First-principles data

Br/GaAs(110) with 8.9 Br atoms nm⁻² adsorbed on the originally clean surface, 1.35 nm² slab cell
functional: r²SCAN+rVV10
remark: a rebuilt layer, which a real surface needn't reach; from a provisional projection
avg. ICOHP (Ga–As back bonds, intact), before modification, surface Ga binding 1 added Br: -4.97 eV
final-state average ICOHP of the unbroken back bonds to As of surface Ga atoms having 1 added Br neighbours: -5.16 eV